Calculated properties

According to RPBE, an O vacancy near the interface of SiO2 on polar Al0.25Ga0.75N surfaces (5.9 Å into the amorphous SiO2 from interface 1, the metal face, (0001), of Al0.25Ga0.75N against SiO2, total charge 0, reaction: among the atoms of Si-Si + a free H atom, a step that forms Si-H) (remark: one path at one site in one model; the start was held apart, and is no minimum; not checked against measurements) has an EIS relative to neutral site + free H atom of 0.29 eV.